First-principles data

With PBEsol, we obtain for Zn$_{4}$AuZr (space group P6/mmm) (remark: without LO-TO splitting) a top zone-centre optical mode of 228 cm⁻¹. Calculations on Zr$_{4}$CN$_{3}$ (space group R$\bar{3}$m) (under 3 GPa) with PBEsol yield a density of states within about 0.2 eV of the Fermi energy of 0.296 states/eV per atom. With SevenNet-l3i5+D3(BJ) (machine-learned potential), we obtain for AlInTe$_{3}$ (space group Cmc2$_{1}$) an atomic volume of 31.6 Å^3/atom. Calculations on BSiPN$_{4}$ (space group R3) with WC yield a conduction-band effective mass of 1.50 m_0. With N12, we obtain for ordered CsVTe$_{0.5}$S$_{0.5}$Se$_{2}$ (space group P1) (remark: doubtful: it relaxed to a cell whose proportions differ from the given one's by over 8%) a computed energy band gap of 0.00 eV. Calculations on PtMn (space group P4/mmm) with rev-vdW-DF2 yield a net magnetic moment μ of 0.00 μB/atom. With HISS, we obtain for ordered ZrSi$_{1.5}$Ge$_{0.5}$C$_{2}$ (space group R3m) (under 6 GPa) an atomic volume of 13.9 Å^3/atom. With BLYP, we obtain for Ni$_{2}$YGe (space group R$\bar{3}$m) a density of states within about 0.2 eV of the Fermi energy of 0.663 states/eV per atom and an average band velocity magnitude at E$_{F}$ of 4.870 10⁵ m/s. Calculations on WSSe (space group P$\bar{6}$m2) ([1$\bar{1}$00]–[0001] shear strain: +1.2%) with r²SCAN+D3(BJ) yield a total energy per atom referenced to zero strain of 0.148 meV/atom and a shearing stress (τ) of 0.204 GPa. Calculations on PbNiZr$_{2}$ (space group P2$_{1}$/m) with PBEsol yield a bulk modulus B of 116 GPa. Calculations on SnPb$_{2}$MgS$_{4}$ (space group P2/m) with HSE06 yield an atomic volume of 23.9 Å^3/atom. With LDA, we obtain for PdNb (space group Pmma) (fixed VPd cell) a density of states within about 0.2 eV of the Fermi energy of 0.741 states/eV per atom and an average band velocity magnitude at E$_{F}$ of 4.601 10⁵ m/s. With PBEsol, we obtain for Ga$_{3}$InNP$_{2}$As (space group Pmm2) (-1.5% (001) biaxial strain) a lowest optical phonon frequency at Γ (imaginary shown as negative) of 70.70 cm⁻¹. With MS2, we obtain for AlGa$_{2}$P$_{2}$Sb (space group P3m1) (under 6 GPa) a computed energy band gap of 0.28 eV. With r²SCAN+D3(BJ)-ATM+SOC, we obtain for ScBS$_{3}$ (space group C2/m) a m$_{h}$* (harmonic average over directions) of 0.758 m_0. Calculations on Ba₂OBrI (space group C2/m) with r2SCAN (remark: doubtful: two programs disagree under PBEsol) yield an avg. NN distance r$_{NN}$ of 2.805 angstrom.